First-principles data

According to LDA, CaTaGe(101) surface (P4/nmm) (d_slab = 10.8 Å) has a mean density of states in a window of roughly ±0.2 eV centred on E_F of 0.690 states/eV per atom.

According to LDA, PtNiAgAl3(11-20) surface (P3m1) (d_slab = 8.6 Å) has a mean density of states in a window of roughly ±0.2 eV centred on E_F of 0.420 states/eV per atom.

At the GGA-PBEsol level, LaIrSbO(100) surface (P4/nmm) (d_slab = 8.4 Å) shows a mean density of states in a window of roughly ±0.2 eV centred on E_F of 0.257 states/eV per atom.

According to r2SCAN+SOC, ScIrAl2(001) surface (Cmcm) (d_slab = 14.0 Å) has a mean density of states in a window of roughly ±0.2 eV centred on E_F of 0.508 states/eV per atom.